Simulation summary

gaseous NiMe⁺, triplet, cation of: methylnickel by ωB97X-D3(BJ) -> zero-point energy 0.940 eV, lowest harmonic wavenumber 511 cm-1, highest harmonic wavenumber 3186 cm-1
gaseous IrF(NH2), name: amidofluoroiridium by ωB97X-D3(BJ) (remark: a ground state's spin is unsure) -> zero-point energy 0.742 eV, lowest harmonic wavenumber 123 cm-1, highest harmonic wavenumber 3608 cm-1
gaseous SbFCl⁻, singlet, anion of: chlorofluoroantimony by ωB97X-D3(BJ) (remark: a ground state's spin is unsure) -> zero-point energy 0.060 eV
gaseous AlCl2(NCO)⁻, doublet, anion of: dichloro(isocyanato)aluminium by ωB97X-D3(BJ) -> zero-point energy 0.439 eV, lowest harmonic wavenumber 28 cm-1, highest harmonic wavenumber 2352 cm-1